Simulation summary

compound & symmetry & case & theory & lattice constant a [Å] & lattice constant b [Å] & lattice constant c [Å] & mean distance from the doped site to its nearest neighbour [Å] & change in volume per atom [%] \\
\hline
HLiSe & Cc & S_Se, 1/24 substitution & hybrid DFT (HSE06) & 5.853 & 5.861 & 6.383 & 1.345 & -0.617 \\